First-principles data

* Cl-covered Ge(001)-2×1, reaction SiH2Cl2(g) + Cl* → H* + SiHCl3(g) (exchange with a surface group; the two bonds swap partners) at a surface Ge atom, slab model with a 2.56 nm² lateral cell: transition-state theory on rev-vdW-DF2//r²SCAN+rVV10 (remark: not checked against measurements) log10 of the gas-surface reaction rate in s⁻¹ per free site at a reactant gas pressure of 1 Torr and 300 °C -8.3, log10 of the gas-surface reaction rate in s⁻¹ per free site at a reactant gas pressure of 1 Torr and 400 °C -6.8, log10 of the gas-surface reaction rate in s⁻¹ per free site at a reactant gas pressure of 1 Torr and 500 °C -5.7, log10 of the rate constant in s⁻¹ from the adsorbed state at 300 °C 1.4, log10 of the rate constant in s⁻¹ from the adsorbed state at 400 °C 3.0
* dried amorphous SiO2, with strained, exposed Si and 1.4 free OH per nm², reaction O-H* + WF6 → O-WF5* + HF (first ligand exchange), 1.45 nm² cell: transition-state theory on HSE06-D3(BJ)//r²SCAN+rVV10 (remark: r2SCAN+rVV10 missed its lab check on barriers; one patch of a glass that a learned potential made) log10 of the pseudo-first-order rate constant (s⁻¹) for reaction of a free site with the gas at 1 Torr and 100 °C -3.8, log10 of the pseudo-first-order rate constant (s⁻¹) for reaction of a free site with the gas at 1 Torr and 200 °C -2.8, log10 of the pseudo-first-order rate constant (s⁻¹) for reaction of a free site with the gas at 1 Torr and 300 °C -2.2, log10 of the pseudo-first-order rate constant (s⁻¹) for reaction of a free site with the gas at 1 Torr and 400 °C -1.7